cubic GaN (gallium nitride) (F4̄3m), in shear on (111) along [1-10], other stresses relaxed
functional: DFT (PBEsol)
τ_true at shear strain γ = 21%: 12.7 GPa
τ_true at shear strain γ = 24.5%: 14.0 GPa
τ_true at shear strain γ = 28%: 15.1 GPa
τ_true at shear strain γ = 31.5%: 16.0 GPa
τ_true at shear strain γ = 35%: 16.6 GPa
τ_true at shear strain γ = 38.5%: 16.4 GPa

4H-SiC (P63mc), B on C's site next to a vacancy of Si, on the hexagonal site of Si and the quasi-cubic site of C, net spin 1 μB at charge 0 and 2 μB at charge -1, in a metastable form at charge 0
functional: DD-r²SCAN
remark: the same atoms are lower as another defect; may be a broken-symmetry spin state; such values missed their lab check
lattice relaxation energy in charge state 0, starting from the relaxed structure of charge state -1: 0.28 eV
Huang–Rhys factor for lattice relaxation after the charge-state change -1 → 0, evaluated in charge state 0: 5.1
effective phonon frequency ħΩ for charge state 0 in the 0/-1 configuration coordinate diagram: 45 meV
lattice relaxation energy in charge state -1, starting from the relaxed structure of charge state 0: 0.28 eV
Huang–Rhys factor for lattice relaxation after the charge-state change 0 → -1, evaluated in charge state -1: 5.2
effective phonon frequency ħΩ for charge state -1 in the 0/-1 configuration coordinate diagram: 43 meV

carbon interstitial near the heterointerface of an amorphous Al₂O₃ film on amorphous InGaZn₄O₇, 1.8 Å into the amorphous InGaZn4O7 from interface 1, bonded to 3 O at charge +4, bonded to 1 O + 2 Zn at charge 0, Fermi level at the VBM of amorphous InGaZn4O7, against graphite
functional: HSE06 hybrid DFT
remark: one site in one model; a lower electronic state wasn't relaxed; not checked against measurements
formation energy of the defect with charge q = 0: 4.85 eV

the gas-phase oxidative addition Mo(EtCp)2 + SiH4 → MoH(EtCp)2(SiH3)
functional: ωB97X-D3(BJ)
remark: spin-contaminated
entropy of the singlet transition state relative to the separated reactants at 298 K and 1 bar: -150.7 J/(mol K)
change in zero-point energy on going from the free reactants to the singlet transition state: 4.5 kJ/mol

Ga-Zn-O in the amorphous phase (Ga:Zn at. ratio 1:5), Zn atom (bonded to 5 O; 2.86 Å from the defect) at interstitial H (charge +1; as a hydroxyl; nearest metals Ga at 2.5 Å, Zn at 2.6 Å, Zn at 2.9 Å, Zn at 2.9 Å and Zn at 3.0 Å)
functional: r2SCAN meta-GGA
remark: such values missed their lab check; a learned potential made the glass; the sign means little, as η is near 1
⁶⁷Zn quadrupole coupling C_Q (eQV_zz/h): -16.0 MHz
quadrupolar asymmetry parameter η_Q: 0.95

K on Ti's site in amorphous Ti42C17N41, mean over sites
functional: RPBE on r²SCAN geometries
remark: not checked against measurements; a learned potential made the glass; some hops differ from the host atom's; only 1 site gave a value; sites were chosen for an easy hop of the host's atom
dopant–vacancy pair binding energy, adjacent Ti vacancy, positive if attractive: 1.03 eV

m-HfO₂, Lu_Hf-W_Hf associate, charge -1, spin 1, about C1 symmetry, nucleus: W with 7 O at 1.99 to 2.19 Å, part of the defect and with the most spin
functional: r²SCAN on HSE06 geometries
remark: transition-metal guests' couplings missed their lab check; the orbital term is left out, and may be large; the isotropic part lacks core polarization; in a test radical the isotropic part was over 25% off the all-electron value
axial hyperfine parameter b for ¹⁸³W (with A∥ = a + 2b): 8.75 MHz

the aqueous oxidation of the Si-Si bond of SiH(OH)-SiH2 in the ring SiH(OH)(SiH2)5 (a cluster model of amorphous silicon) by H2O2, 3 further explicit waters, etchant at 1 mol/L, multistep oxidation
functional: r²SCAN-D4/SMD//B3LYP-D4
remark: this method missed its lab check
free energy of activation ΔG_act (25 °C, max. rise from reactants or any prior minimum): 69.8 kJ/mol
log10 of the reaction rate per bond in 1/s from the Eyring equation at 25 °C with 1 M etchant: 0.6

Hf at the coincidence-site interface formed by Ru(0001) and low (α) quartz SiO₂(0001) with O termination, most stable site, one solute atom per 0.82 nm², matched at 13:4 surface cells, rotated by 13.9°, SiO2 strained by -0.9% and -0.9%
functional: r2SCAN meta-GGA
remark: an idealized interface, with no sites tried inside the SiO2
distance between the hafnium solute and its closest oxygen neighbor: 2.06 Å
QTAIM charge of the Hf solute: 2.29 e
atomic volume of the Hf solute (Voronoi): 13.8 Å3

a-Ta₂O₅ with OH coverage of 4.7 nm⁻², C atom (in C6H18N3Zr; bonded to 3 H and N; one of 6 alike) of the adsorbed product of the step O-H* + Zr(NMe2)4 → O-Zr(NMe2)3* + HNMe2, coverage 0.79 per nm²
functional: HSE06 ΔSCF on r²SCAN+rVV10 geometries
remark: its lab check passed, but had no case like this; one small patch, and a learned potential made the glass; the surface is metastable, as it has a lower form; the product may have lower forms
C 1s BE (vs. E_vac of the adsorbate-free surface, one-point calibration to experiment): 290.21 eV

amorphous In-Ga-Zn-O (In:Ga:Zn = 2:3:1), Ga atom (bonded to 4 O; 3.77 Å from the defect) at an O vacancy (charge +2; the missing O was bonded to 2 In, 1 Ga and 1 Zn; nearest metals In at 2.0 Å, Zn at 2.0 Å, In at 2.4 Å, Ga at 2.6 Å and Ga at 3.6 Å)
functional: r2SCAN meta-GGA
remark: such values missed their lab check; a learned potential made the glass
⁷¹Ga C_Q: -10.9 MHz
quadrupolar asymmetry parameter η_Q: 0.29

clean platinum (111) surface, ordered monolayer of the sulfonic acid C6H6O3S (R-SO3H → RSO3* + ½ H2, R = phenyl), 5 molecules per nm², 2 per cell
functional: BEEF-vdW on rev-vdW-DF2 geometries
remark: not checked against measurements
work function of the bare surface: 5.92 eV

interstitial O atom close to the interface between Al₂O₃ and 4H-SiC(0001), 5.2 Å into the amorphous Al2O3 from interface 2, the C face, (000-1), of 4H-SiC against Al2O3, bonded to 2 Al at charge 0, bonded to 3 Al at charge -2
functional: TASK
remark: one site in one model; one charge is only metastable; the defect moves or rebonds away from this site; its depth differs with its charge; the same calculation in HSE06 missed its lab check
E_t − E_v (0/-2), 4H-SiC: -0.48 eV

amorphous phase of Si₂N₂O, reaction Si-O + H2S → Si-SH + H-O of one molecule with one Si-O bond, at one 1.64 Å bond picked as typical, with the attacked Si bonded to 1 O and 3 N, and the leaving O to 2 Si at an angle of 133° to the bond
functional: rev-vdW-DF2 on r²SCAN+rVV10 geometries
remark: not checked against measurements; a learned potential made the glass; other bonds change too
pre-reaction complex (PRC) formation energy from the free gas molecule and the empty glass host: 1.68 eV

initially clean Si(111)-(2×2) adatom–rest-atom surface after adsorption of 5.2 F atoms per nm², removal of one surface atom as SiF2(g), 1.53 nm² cell
functional: RPBE//r²SCAN+rVV10
remark: not checked against measurements; a rebuilt layer, which a real surface needn't reach; an upper bound
energy required for removal at the least strongly held site found, any ligands being taken from the surface: 2.00 eV

cubic MgZn₇Se₈ (magnesium zinc selenide) (F4̄3m), La_Zn defect, an ordered alloy, on the 4b site with 4 Se neighbours at a mean 2.47 Å, with the pure elements as reservoirs
functional: HSE06 hybrid DFT
remark: a hybrid suits this metal reservoir poorly; not checked against measurements
formation energy with the Fermi level at midgap: -1.69 eV
defect charge state q (E_F at midgap): 1 e
defect formation energy of the +1 charge state for E_F at the valence band edge: -2.94 eV